Simulation summary

At the r²SCAN-D4//ωB97X-D3(BJ) level, the gas-phase dissociative electron attachment e⁻ + VCpF → VCp + F⁻ (remark: not checked against measurements) shows a thermochemical threshold energy at 0 K of 3.41 eV.